First-principles data

crystal	case	theory	remark	result
rebonded SB-stepped Si(001)-2×1 surface (otherwise bare)	reaction SiH2Cl* → SiH2* + Cl* (decomposition of an adsorbed fragment; the group's Cl moves to a surface Si atom that is three or more bonds from its site, and its Si atom bonds to a surface Si atom that is bonded to its site) at two neighbouring rebonded atoms at a step's foot (Si-SiH2Cl and Si-Cl), 4.73 nm² supercell	transition-state theory on rev-vdW-DF2//r2SCAN+rVV10	r2SCAN+rVV10 missed its lab check on barriers; a bare dimer is flat rather than buckled in some state; its electronic state is in doubt; the steps were kept buckled, though a level form with spins is lower in some methods	log10 k (k in s⁻¹) at 400 °C 6.1; log10 k (k in s⁻¹) at 600 °C 7.7; log10 k (k in s⁻¹) at 800 °C 8.7; log10 k (k in s⁻¹) at 1000 °C 9.4
amorphous SiO2 with 4.1 OH per nm²	reaction O-H* + SiCl4 → O-SiCl3* + HCl (first ligand exchange), 1.45 nm² cell	transition-state theory on ωB97M-V//r2SCAN+rVV10	r2SCAN+rVV10 missed its lab check on barriers; one patch of a glass that a learned potential made	log10(k/s⁻¹) from the adsorbed state at 300 °C 0.7; log10(k/s⁻¹) from the adsorbed state at 400 °C 2.2